First-principles data

crystal; system; functional; remark; result
reaction Rh(cyclo[CCH2CH2CHCHCH2CH2CH])(Cp)* → Rh(Cp)* + cyclo[CCH2CH2CHCHCH2CH2CH]* on Rh(100); -; optB88-vdW//rev-vdW-DF2; "the same calculation in rev-vdW-DF2 missed its lab check; an adsorbate's ring lies on the surface, and has nearly left its metal; the barrier may be too low, as DFT didn't follow the whole path; the barrier may be far too high, as the path may not begin at the reactant's lowest pose"; barrier height from the adsorbed reactant to the transition state 0.91 eV
amorphous In-Ga-Zn-O (In:Ga:Zn = 5:1:6); "Zn atom (bonded to 5 O; 3.57 Å from the defect) at an O vacancy holding one H (charge +1; as H on metal; the missing O was bonded to 3 In and 1 Zn; nearest metals Zn at 2.0 Å, In at 2.3 Å, In at 2.4 Å, In at 2.8 Å and In at 2.8 Å)"; DFT-r2SCAN; "such values missed their lab check; a learned potential made the glass; the sign means little, as η is near 1"; "QCC C_Q for Zn-67 -17.9 MHz; EFG asymmetry parameter η 1"
α-GaN; Al on the Ga site paired with B on the Ga site, charge +1, spin 1/2, about Cs symmetry, nucleus: Ga with 4 N at 1.93 to 1.95 Å, 1.94 Å from the atom with the most spin, mean of 2 alike; DFT-HSE06; -; "⁶⁹Ga quadrupolar coupling constant CQ 13.0 MHz; EFG asymmetry parameter η 0.09; net unpaired spin inside the atomic Voronoi polyhedron -0.005 electrons; s contribution to the site's PAW-sphere spin magnetisation -0.006 electrons; atomic p spin population ρp (PAW sphere) -0.011 electrons; d-orbital spin population in the atom's PAW sphere 0.009 electrons"
gas-phase reaction CoCl2 + H2O2 → Co(OOH)Cl + HCl; -; PBE0-D3(BJ)//ωB97X-D3(BJ); the same calculation in ωB97M-V missed its lab check on transition metals' reaction enthalpies; ΔrH(298 K) 52.0 kJ mol⁻¹